First-principles data

crystal	space group	system	functional	remark	result
triclinic ScIn5CN5	No. 1	short dopant–dopant distance	OFR2	doubtful: it includes the strain energy of another functional's geometry	defect pairing energy (negative when pairing is favourable) -0.438 eV
trigonal HfZrTaSe6	No. 156	Te substitutional on Se (Te_Se) (site 2 of 6), 1-in-24 replacement	PET-OMat-S (machine-learned potential)	doubtful: it includes the strain energy of another functional's geometry	energy of substitution 0.9 eV